First-principles data

PBEsol run on MgNiSi3 in I4mm, neutral Si-on-Mg antisite, 25-atom cell finished: density of states within about 0.4 eV of the Fermi level = 0.319 states/eV per atom
HSE06 run on Ca4MgAu in F-43m, #216, point defect Al(Mg), 1 out of 4 finished: density of states within about 0.4 eV of the Fermi level = 0.679 states/eV per atom
r2SCAN+SOC run on Zr12PdIn3 in P4/mmm, #123, point defect Ti(Zr) (site 3 of 5), 8.33% Ti doping finished: density of states within about 0.4 eV of the Fermi level = 1.010 states/eV per atom
PBEsol run on TiZr4In in P2/m, #10 finished: density of states within about 0.4 eV of the Fermi level = 1.266 states/eV per atom, shear modulus (Hill average) = 36.69 GPa, Young's modulus (Hill average) = 98.36 GPa, Poisson's ratio (Hill average) = 0.340, longitudinal speed of sound in a polycrystal = 4.667 km/s, transverse speed of sound in a polycrystal = 2.296 km/s
r2SCAN+D3(BJ)-ATM run on K3ZnF6 in P-1, #2 finished: density of states within about 0.4 eV of the Fermi level = 0.572 states/eV per atom
r2SCAN run on CaPt2AuO6 in C2/m, #12, point defect B(O) (3-fold site), 1 out of 18 finished: density of states within about 0.4 eV of the Fermi level = 0.196 states/eV per atom
r2SCAN run on TiIrRhIn in I-4m2, #119, point defect Mg(In), 1 out of 8 finished: density of states within about 0.4 eV of the Fermi level = 0.299 states/eV per atom
r2SCAN+rVV10 run on In5AlN2As4 in P3m1, #156, point defect V(In) (q = 0) (site 4 of 5), periodic cell with 36 atoms finished: density of states within about 0.4 eV of the Fermi level = 0.204 states/eV per atom
AM05 run on PdIn in Pm-3m, #221, point defect Si(Pd), 1 out of 16 finished: density of states within about 0.4 eV of the Fermi level = 0.339 states/eV per atom
HSE06 run on LaOs2B2 in Fddd, #70 finished: density of states within about 0.4 eV of the Fermi level = 0.312 states/eV per atom
HSE06 run on delta-Pd2Al3, point defect Sn(Pd), 1 out of 18 finished: density of states within about 0.4 eV of the Fermi level = 0.178 states/eV per atom
PBEsol run on Mg2Mo3O8 in P63mc, Sn substituting for Mo, 1 in 6 (remark: doubtful: a label or description may not fit the structure that was computed) finished: density of states within about 0.4 eV of the Fermi level = 0.204 states/eV per atom
HSE06 run on B2 RuAl, point defect Cr(Al), 1 out of 16 finished: density of states within about 0.4 eV of the Fermi level = 0.528 states/eV per atom
HSE12s run on WC-type TaN, Ta-site vanadium, 1 out of 18 finished: density of states within about 0.4 eV of the Fermi level = 0.028 states/eV per atom
optB88-vdW run on L12 TiIr3 in Pm-3m, #221 finished: density of states within about 0.4 eV of the Fermi level = 0.738 states/eV per atom
LDA run on modified-fluorite RuO2 finished: density of states within about 0.4 eV of the Fermi level = 0.560 states/eV per atom
N12 run on Mo3SnS7Te in P3m1, #156 finished: density of states within about 0.4 eV of the Fermi level = 0.103 states/eV per atom
optB88-vdW run on La2IrAu3Al4 in P-4m2, #115 finished: density of states within about 0.4 eV of the Fermi level = 0.594 states/eV per atom
HSE06 run on Y5Si3 in P63/mcm, #193, point defect Pb(Y) (8-fold site), 1 out of 30 finished: density of states within about 0.4 eV of the Fermi level = 0.430 states/eV per atom
PBEsol run on Y2NiZn7 in P-4m2, #115, point defect V(Zn) (q = 0) (site 4 of 5), periodic cell with 30 atoms finished: density of states within about 0.4 eV of the Fermi level = 0.596 states/eV per atom
LAK run on NbBSe in R-3m, #166, point defect V(Se) (q = 0), periodic cell with 24 atoms finished: density of states within about 0.4 eV of the Fermi level = 0.233 states/eV per atom
r2SCAN+rVV10 run on Mg13Co in C2/m, #12, point defect V(Mg) (q = 0) (site 2 of 5), periodic cell with 28 atoms finished: density of states within about 0.4 eV of the Fermi level = 0.416 states/eV per atom
MVS run on La2Ru2GeSi in P4mm, #99 finished: density of states within about 0.4 eV of the Fermi level = 0.672 states/eV per atom
HSE06 run on paramontroseite VO2 in Pnma, Na substituting for V, 1 in 8 finished: density of states within about 0.4 eV of the Fermi level = 0.008 states/eV per atom, net spin moment of the cell = 4 μB, largest spin moment on one atom = 0.883 μB
r2SCAN run on Ni2Sn in P63/mmc, #194, point defect Pd(Ni) (11-fold site), 1 out of 24 finished: density of states within about 0.4 eV of the Fermi level = 0.576 states/eV per atom
SCAN run on CaAg4Al6 in P-6m2, #187, point defect Cd(Ag) (9-fold site), 1 out of 12 finished: density of states within about 0.4 eV of the Fermi level = 0.284 states/eV per atom
MS0 run on Ba5RhAu2 in Pbam, #55 finished: density of states within about 0.4 eV of the Fermi level = 0.677 states/eV per atom
PBEsol run on RuRh2Ga3 in P-3m1 finished: density of states within about 0.4 eV of the Fermi level = 0.249 states/eV per atom
r2SCAN run on La2Ni2GeSi in P4mm, Ga substituting for Si, 1 in 4 finished: density of states within about 0.4 eV of the Fermi level = 0.722 states/eV per atom
PBEsol run on Sr9In3O2 in P-3m1, neutral In-on-Sr antisite (12-fold site), 28-atom cell finished: density of states within about 0.4 eV of the Fermi level = 0.758 states/eV per atom
vdW-DF-C09 run on La2Ir3NiP4 in P-4m2, #115, point defect V(La) (q = 0), periodic cell with 40 atoms finished: density of states within about 0.4 eV of the Fermi level = 0.528 states/eV per atom
HSE06 run on LaPd2Al2 in P4/nmm, #129, point defect Ag(Pd) (4-fold site), 1 out of 16 finished: density of states within about 0.4 eV of the Fermi level = 0.596 states/eV per atom